First-principles data

Formula, Symmetry, System, Theory, Remark, Result
hexagonal ordered Nb2Ge0.5Si0.5N, "P-6m2, hexagonal", -, HISS+SOC, -, calculated electronic band gap 0.0 eV
trigonal Zn2MgSrGe2, "P-3m1, trigonal", (0001)-plane biaxial strain: -0.8%, HSE06, without LO-TO splitting, highest optical phonon frequency at Γ 234 1/cm
tetragonal Pd5ScSb, "P4/mmm, tetragonal", -, SevenNet-l3i5 (machine-learned potential), without LO-TO splitting, highest optical phonon frequency at Γ 234 1/cm
B11 AgTi, P4/nmm, -, PBEsol, doubtful, mean magnitude of the group velocity on the Fermi surface 2.417 10⁵ m/s